## bare TiSi<sub>2</sub> (001) substrate (C54 phase), Ti atom (bonded to 4 I, and to 2 Si and 2 Ti of the surface) of intact adsorbed TiI4, at a coverage of 0.64/nm²
r2SCAN ΔSCF on r2SCAN+rVV10 geometries results
remark: its lab check passed, but had no case like this; the thin slab distorts; the surface is metastable, as it has a lower form; partly dissociated, with a bond stretched by over 18%; its calibration, in a metal, may not carry over; less sure for a transition metal in a compound
Ti 2p3/2 binding energy (referenced to the Fermi level, calibrated to one measured line): 454.30 eV